First-principles data

Within B3LYP-D4/C-PCM, the second transition state in the aqueous cleavage of the Zr-O bond of Zr(OH)3-OZr(OH)3 (a cluster model of ZrO2) by H3PO4 (6 further explicit waters, etchant at 1 mol/L, a path on which the metal first binds the new group; at this point: Zr-O breaks) is found to have a Zr–O_LG distance (LG: leaving group) of 3.261 angstrom and a magnitude of the imaginary vibrational frequency of 82 cm⁻¹.